First-principles data

crystal & space group & theory & H adsorption energy (RPBE) [eV] \\
\hline
(021)-oriented orthorhombic hafnium nickel hydride HfNiH3 surface & Cmcm & RPBE & -0.13 \\